DFT results

Cu2ZnSiSeSTe2 [Cm] by SCAN (remark: doubtful: it includes the strain energy of another functional's geometry) -> formation energy referenced to the Fmm2 phases of Cu2ZnSiS2Te2 and Cu2ZnSiSe2Te2 -1.270 meV per atom